At the r²SCAN level, the (10-11) facet of Hg2Yb (P6/mmm, No. 191) (10.6 Å slab) shows a surface energy per unit area of 0.71 J/m2.
At the HSE12s level, the (100) facet of ordered K0.6Na0.4I (Immm, No. 71) (9.5 Å slab) shows a calculated minimum direct band gap of 4.284 eV.